Calculated properties

Compound & Symmetry & System & Theory & Remark & Result \\
\hline
monoclinic intermetallic Ti8AuSn2 & #12 & - & r²SCAN & - & mean Bader atomic volume of titanium 14.5 Å3; mean Bader atomic volume of gold 26.0 Å3; mean Bader atomic volume of tin 27.6 Å3 \\
Sc4IrPd2 & R-3m & - & r²SCAN & - & mean Bader atomic volume of scandium 11.8 Å3; mean Bader atomic volume of iridium 26.6 Å3; mean Bader atomic volume of palladium 31.1 Å3 \\
orthorhombic intermetallic Y2Pd3Ga4 & #64 & - & r²SCAN & - & mean Bader atomic volume of yttrium 15.7 Å3; mean Bader atomic volume of palladium 20.7 Å3; mean Bader atomic volume of gallium 17.1 Å3 \\
Y3SbO7 & P-1 & - & r²SCAN & - & nearest-neighbour bond length d(Sb–O) 1.95 Å; nearest-neighbour bond length d(Y–O) 2.18 Å \\
tetragonal K2LiSbO4 & #82 & - & r²SCAN & - & enthalpy of formation -1.79 eV/atom \\
Ba2Ag2HfSe5 & C2/m & - & r²SCAN+rVV10 & - & computed SOC-corrected minimum direct gap 0.79 eV \\
monoclinic Tl3ErBi2Se6 (thallium erbium bismuth selenide) & #12 & - & r²SCAN+rVV10 & 4f levels left out & convex hull distance ΔE_hull 3 meV/atom; ρ 7.97 g/cm³; formation enthalpy with spin-orbit coupling -0.798 eV/atom \\
monoclinic La2N2Te & #15 & - & r²SCAN & - & effective mass of electrons 0.50 m_0 \\
cubic Sr2AlIrO6 (strontium aluminum iridium oxide) & #225 & Mössbauer hyperfine parameters of 193Ir & r²SCAN & - & δ_IS (Ir, rel. to Ir metal) -0.32 mm/s \\
orthorhombic intermetallic Ca5Mg3 & #65 & - & r²SCAN & - & imaginary part of the interband dielectric function at 0.5 eV 99; imaginary part of the interband dielectric function at 0.75 eV 43; imaginary part of the interband dielectric function at 1 eV 22; imaginary part of the interband dielectric function at 1.25 eV 14; imaginary part of the interband dielectric function at 1.5 eV 8.7; imaginary part of the interband dielectric function at 2 eV 3.6 \\
hexagonal intermetallic Mg2RuSn & #194 & - & r²SCAN & - & average partial charge on magnesium by Bader partitioning 1.51 e; average partial charge on ruthenium by Bader partitioning -2.54 e; average partial charge on tin by Bader partitioning -0.47 e \\
Pd6AgZn2 & Fmmm & - & r²SCAN & - & absorptive part ε_2 of the interband dielectric function averaged from 800 to 2500 nm 24 \\